First-principles data

TiNi3Zn2 [P-3m1]
functional: DFT (LDA)
N(E) within ~0.4 eV of E<sub>F</sub>: 0.670 states/eV per atom

YLuNb<sub>2</sub>O<sub>8</sub> [P2], neutral point defect V<sub>Nb</sub> (site 2 of 2), 24-atom simulation cell
functional: DFT-PBEsol
net μ<sub>spin</sub> per cell: 5 μB
maximum local spin moment: 0.857 μB

europium diiodide [P2<sub>1</sub>/c], (010) surface plane, slab thickness = 8.1 Å
functional: DFT-r2SCAN
electron affinity: 1.81 eV

BaMgZnGa<sub>2</sub> [I-4m2]
functional: DFT (LDA)
remark: doubtful: it includes the strain energy of another functional's geometry
ΔH<sub>f</sub>: -0.34 eV atom⁻¹